{"compound": "hexagonal Pd2CuSb (palladium copper antimonide)", "space_group": "P-6m2, #187", "method": "PET-MAD-S 1.6 (machine-learned potential)", "elastic constant C11 [GPa]": 123.1, "elastic constant C12 [GPa]": 126.0, "elastic constant C13 [GPa]": 91.00, "elastic constant C33 [GPa]": 202.1, "elastic constant C44 [GPa]": 43.83}
{"compound": "hexagonal AgLi2CuS2 (silver lithium copper sulfide)", "space_group": "P-6m2, #187", "method": "SevenNet-0 (machine-learned potential)", "elastic constant C11 [GPa]": 36.23, "elastic constant C12 [GPa]": 173.9, "elastic constant C13 [GPa]": 24.16, "elastic constant C33 [GPa]": 42.72, "elastic constant C44 [GPa]": 3.91}